According to HSE06-D3(BJ)//r2SCAN+rVV10, the reaction O-H* + Ta(NtBu)(NEt2)3 → O-Ta(NtBu)(NEt2)2* + HNEt2 (first ligand exchange) on hydroxylated monoclinic HfO2(-111), with 2.3 terminal OH and 2.3 bridging OH per nm² (1.31 nm² cell) (remark: r2SCAN+rVV10 missed its lab check on barriers; the path ends above the lowest product, and the step's own rise may be far lower) has an overall reaction barrier, maximum energy rise from any state to a subsequent state, including product desorption of 1.17 eV.
At the RPBE//rev-vdW-DF2 level, an adlayer of CH3C on Al/Cu-terminated η2-CuAl(001) (axes b < c < a) (1.23 nm² cell) (remark: not checked against measurements; the surface itself rearranges) shows a ΔEf per adsorbate at 4.9 nm^-2 vs. CH₄(g) and H₂(g), mean of 2.80 eV, a ΔEf per adsorbate at 5.7 nm^-2 vs. CH₄(g) and H₂(g), mean of 2.95 eV, a ΔEf per adsorbate at 8.1 nm^-2 vs. CH₄(g) and H₂(g), mean of 3.27 eV and a ΔEf per adsorbate at 8.9 nm^-2 vs. CH₄(g) and H₂(g), mean of 3.49 eV.